Simulation summary

Formula & Space group & Case & Theory & Result \\
\hline
tetragonal In$_{2}$BeS$_{4}$ & I-4 & Zn$_\text{In}$ & r²SCAN, against HSE06's band edges & acceptor transition level relative to the valence band maximum 0.92 eV; ionization energy of the deepest defect level, measured from the nearer band edge 0.92 eV; photon energy at the acceptor emission maximum 1.26 eV; classical barrier for nonradiative carrier capture 0.56 eV \\
monoclinic GaCuSi$_{2}$O$_{6}$ & C2/c & - & r2SCAN & cell volume per atom 10.4 Å^3/atom \\